Simulation summary

Y₂CuAl₂ [C2/m] by r²SCAN → colour parameter L* 76, a* coordinate in CIELAB color space 4, CIELAB b* 5, CIELAB chroma C* 7
Cu₆Zn₂Si [C2/m] by r²SCAN → formation enthalpy -0.06 eV/atom
BaCu₂Si [R3̄m] by r²SCAN → minimum copper–silicon bond distance d_min 2.43 Å, minimum barium–copper bond distance d_min 3.16 Å
Zr2AlSi2 [Immm] by r²SCAN → Im ε_inter at ħω = 0.5 eV 47, Im ε_inter at ħω = 0.75 eV 32, Im ε_inter at ħω = 1 eV 25, Im ε_inter at ħω = 1.25 eV 23, Im ε_inter at ħω = 1.5 eV 21, Im ε_inter at ħω = 2 eV 22
Sc(ClO₄)₂(OH)·H₂O [P2₁/c] by r2SCAN+rVV10 → average QTAIM charge of Sc 2.20 e, average QTAIM charge of H 0.66 e, average QTAIM charge of Cl 3.39 e, average QTAIM charge of O -1.10 e
CaCo₂RhSi₂ [Imma] by r²SCAN → magnitude of the Co quadrupole coupling constant 22.6 MHz, max. NQR freq. (Co) 4.34 MHz, V_zz at the Rh nucleus 4.56 ×10²¹ V/m², η_Q(Rh) 0.91, V_zz at the Si nucleus -3.17 ×10²¹ V/m², η_Q(Si) 0.74
ordered In₀.₇₅Al₀.₂₅Te [Pmn2₁] by r2SCAN+rVV10 → V_zz at the Al nucleus 1.06 ×10²¹ V/m², η_Q(Al) 0.33, magnitude of the Al quadrupole coupling constant 3.76 MHz, max. NQR freq. (Al) 1.10 MHz
Mg14InGa [P4/mmm] by r²SCAN → Im ε_inter at ħω = 3 eV 3.6, Im ε_inter at ħω = 5 eV 0.73